Computed values

Within DFT-r2SCAN, Sr2Mn2Zn5F18 [P-1] is found to have a magnetization M of 0.4 μB per atom.

L12 FeNi3 [Pm-3m] (+0.5% uniaxial strain along [001]) was studied in DFT-PBEsol, where its magnetization M equals 1.2 μB per atom. Experiment gives unstrained Fe0.25Ni0.75 (Pm-3m) a saturation moment per atom of 1.22 μB (single crystal, 300 K, atomically ordered, volume magnetization).

Within DFT-PBEsol, CoFe₂Ni [P4/mmm, No. 123] is found to have a magnetization M of 1.9 μB per atom.

Within vdW-DF-C09, manganese(II) telluride [P6₃/mmc, No. 194] (remark: not the ground state) is found to have a magnetization M of 2.0 μB per atom.